PBEsol+SOC predicts that PdPtNi6 (space group P-6m2) (spins alternating (0001) planes) has a magnetization M of 0.0 μB per atom.
GGA-PBEsol gives CrPd5Te (space group P4/mmm) (at 4 GPa) a magnetization M of 0.0 μB per atom.
PBEsol+SOC gives EuAuBi (space group P6_3/mmc, No. 194) (in the EuCuBi lattice) a magnetization M of 2.3 μB per atom.
HSE03 predicts that Mn3Fe3Pt2Ni2 (space group P4mm) (at 1.5 GPa) has a magnetization M of 2.3 μB per atom.
GGA-PBEsol gives Mn2VGa3 (space group P4/mmm, No. 123) a magnetization M of 0.0 μB per atom.
BEEF-vdW gives FeAg2ZnO4 (space group P2/m, No. 10) (↑↑↓ spin order) a magnetization M of 0.1 μB per atom.
AM05+SOC gives CrRh2S4 (space group Fd-3m, No. 227) a magnetization M of 0.0 μB per atom.
r2SCAN meta-GGA predicts that Co4NiPt4Cu (space group Cm, No. 8) has a magnetization M of 1.0 μB per atom.
r2SCAN meta-GGA predicts that Co3Ni3Pd2 (space group Pmmm, No. 47) has a magnetization M of 1.1 μB per atom.
PBEsol+U+SOC gives KMnOSe (space group P4/nmm, No. 129) (remark: not the ground state) a magnetization M of 1.0 μB per atom.
GGA-PBEsol gives BaFeO2H (space group P4/mmm) (spins parallel) a magnetization M of 0.6 μB per atom.
PBE+U predicts that Sr5Co2TaO10 (space group P1, No. 1) has a magnetization M of 0.3 μB per atom.